{"formula": "Ba8As4SeS", "sg": "F-43m", "xc": "SCAN0", "remark": "doubtful: it includes the strain energy of another functional's geometry", "enthalpy of mixing ΔH_mix from the Fd-3m end members Ba4As2S and Ba4As2Se [meV per atom]": 0.846}